Calculated properties

| Compound | Case | Method | Shortest Mn–F separation, defect charge +3 [Å] | Displacement of Mn from the lattice site in charge state +3 [Å] | Shortest Mn–F separation, defect charge +2 [Å] | Displacement of Mn from the lattice site in charge state +2 [Å] | Shortest Mn–F separation, defect charge +1 [Å] | Displacement of Mn from the lattice site in charge state +1 [Å] |
|---|---|---|---|---|---|---|---|---|
| tetragonal magnesium difluoride | Mn dopant on a Mg site | DD-RSH-CAM | 1.78 | 0.00 | 1.78 | 0.00 | 1.83 | 0.00 |